CoHfSrAs2 in I-4m2, no. 119 was studied in PET-OMat-S (machine-learned potential), where its K0 equals 64 GPa.